formula; symmetry; system; theory; heat of solution of Si [eV]; heat of solution of Si at saturation [eV]; change of volume by one atom of Si [Å³]
MnFe6Co5; Cmmm; dilute Si solute; r2SCAN meta-GGA; -0.79; 0.20; -1.8